Simulation summary

We ran GGA-PBEsol on Mg4ZnCd3Al4 (P-43m) and found that its DOS near EF (about ±0.4 eV) is 0.361 states/eV per atom.

We ran r2SCAN+rVV10 on CoPt2 (Immm) (keeping the RhPt2 lattice) and found that its magnetic moment per atom is 0.93 μ_B/atom.

We ran PET-OMat-S (machine-learned potential) on Cd4PbS5 (R3m) and found that its formation energy per atom is -0.58 eV per atom.

When CaHfGa (P4/nmm) is calculated with HSE, the stiffness matrix element C33 is 76.63 GPa, the stiffness matrix element C44 is 20.62 GPa, the ν_VRH is 0.273, the aggregate compressional wave velocity VP is 3.775 km s⁻¹, the transverse acoustic velocity vT in polycrystalline form is 2.110 km s⁻¹ and the θD from elastic constants is 236.7 K.

When MgScS2 (R-3m) is calculated with HSE, the stiffness matrix element C13 is 56.95 GPa, the stiffness matrix element C33 is 159.7 GPa, the stiffness matrix element C44 is 66.49 GPa, the ν_VRH is 0.235, the aggregate compressional wave velocity VP is 7.340 km s⁻¹ and the transverse acoustic velocity vT in polycrystalline form is 4.320 km s⁻¹.

We ran GGA-PBEsol on KYSeS (C2/m) (remark: doubtful: it relaxed to a cell whose proportions differ from the given one's by over 8%) and found that its directional harmonic mean hole mass ⟨1/mh*⟩⁻¹ is 0.469 m_0, its Hill-averaged shear modulus GH is 23.68 GPa, its Young's modulus (Voigt–Reuss–Hill average) is 59.61 GPa, its highest Γ-point phonon frequency of the simulation cell is 252.8 cm⁻¹, its energy relative to the composition-weighted average of KYS2 and KYSe2 in their P-3m1 forms is 6.183 meV/atom and its ν_VRH is 0.258.

When Be4SeTe3 (P-4m2) (at 6 GPa) is calculated with HSE, the computed min. direct gap is 2.382 eV.

We ran HSE06+D3 on TiBr2 (R3m) (remark: without LO-TO splitting) and found that its highest-frequency Γ mode without LO–TO splitting is 340 cm⁻¹.

We ran PET-MAD-S 1.6 (machine-learned potential) on AgGa2Al5 (Fmmm) and found that its formation energy per atom is 0.04 eV per atom.

We ran LDA on MgLaIrGe2 (I-4m2) and found that its computed E_gap is 0.00 eV.

When TaNi5 (F-43m) (-2.4% uniaxial strain along [111]) is calculated with EAM (force field), the strain energy is 4.128 meV/atom and the uniaxial stress (tension positive) is -4.660 GPa.

We ran GGA-PBEsol on BaBS3 (P1) and found that its θD from elastic constants is 226.8 K and its directional harmonic mean hole mass ⟨1/mh*⟩⁻¹ is 1.803 m_0.

We ran GGA-PBEsol on LiScC (F-43m) and found that its stiffness matrix element C44 is 47.32 GPa, its ν_VRH is 0.250, its aggregate compressional wave velocity VP is 8.335 km s⁻¹, its transverse acoustic velocity vT in polycrystalline form is 4.814 km s⁻¹ and its θD from elastic constants is 691.6 K.

We ran PET-MAD-S 1.6 (machine-learned potential) on AlBAs2 (P-4m2) (-0.75% equibiaxial strain in (001)) and found that its cell volume per atom is 17.9 A^3/atom.

We ran MACE-MPA-0 (machine-learned potential) on Zr2SnN (P63/mmc) and found that its cell volume per atom is 17.4 A^3/atom.

When V4CrFe (P4/mmm) (-1% equibiaxial strain in (001)) is calculated with HSE (remark: without LO-TO splitting), the highest-frequency Γ mode without LO–TO splitting is 380 cm⁻¹.

When Ge2SiC (P3m1) is calculated with r²SCAN, the cell volume per atom is 16.5 A^3/atom.

When MnNiP4 (P2/m) is calculated with SevenNet-l3i5 (machine-learned potential), the Hill-averaged shear modulus GH is 48.55 GPa, the Young's modulus (Voigt–Reuss–Hill average) is 130.3 GPa, the ν_VRH is 0.342, the aggregate compressional wave velocity VP is 6.412 km s⁻¹, the transverse acoustic velocity vT in polycrystalline form is 3.139 km s⁻¹ and the θD from elastic constants is 442.6 K.

When Ba2OsBiO6 (R-3) is calculated with r2SCAN+rVV10 (remark: not the ground state), the cell volume per atom is 15.2 A^3/atom.

When AuAg2Zn (I-4m2) (keeping the AuCu2Zn lattice) is calculated with GGA-PBEsol, the resistivity–mean free path product in the basal plane is 8.155 10⁻¹⁶ Ω m² and the ρλ along the c-axis is 6.915 10⁻¹⁶ Ω m².

When TiNbMoZn (P4mm) is calculated with LDA, the cell volume per atom is 15.2 A^3/atom.

We ran HSE on Cs4TlI4Cl (I4) (remark: doubtful: it includes the strain energy of another functional's geometry) and found that its energy relative to the composition-weighted average of Cs4TlCl5 and Cs4TlI5 in their I4 forms is 1.299 meV/atom.

We ran HSE on SrMgC4 (Cmmm) and found that its computed min. direct gap is 3.844 eV.

We ran r²SCAN on Hf3Zr (Pmm2) and found that its density is 11.49 g/cm3, its average nearest-neighbor distance is 3.139 angstrom, its lattice parameter a is 3.210 angstrom, its lattice parameter b is 5.073 angstrom, its unit-cell parameter c is 5.559 angstrom and its ⟨d⟩ from the Hf site to its 12 NNs is 3.175 angstrom.

We ran MACE-MPA-0 (machine-learned potential) on Mg2ZnCo2O5 (Imm2) and found that its compression modulus is 122 GPa.

When SnHg2TeSSe (P21) is calculated with HSE12, the computed E_gap is 1.67 eV.

We ran optB88-vdW on BaCa2SeO6 (R-3) (+2% equibiaxial strain in (0001)) and found that its strain energy is 8.047 meV/atom and its avg. in-plane stress (+ = tension) is 4.170 GPa.

We ran r²SCAN on KCa2InCl6 (R3) (keeping the KCa2InBr6 lattice) and found that its computed E_gap is 4.50 eV.

We ran LDA on BaAlSnH (P3m1) and found that its formation energy per atom is -0.68 eV per atom.

When Ti3Mn (Immm) is calculated with MACE-MPA-0 (machine-learned potential), the Hill-averaged shear modulus GH is 57.36 GPa, the Young's modulus (Voigt–Reuss–Hill average) is 153.1 GPa, the ν_VRH is 0.335, the aggregate compressional wave velocity VP is 6.471 km s⁻¹, the transverse acoustic velocity vT in polycrystalline form is 3.227 km s⁻¹ and the θD from elastic constants is 437.4 K.

When Cd2Zn3S2Se3 (R3m) (-2% equibiaxial strain in (11-20)) is calculated with r²SCAN, the cell volume per atom is 23.2 A^3/atom.

We ran GGA-PBEsol on AuAs (Imma) and found that its cell volume per atom is 19.7 A^3/atom.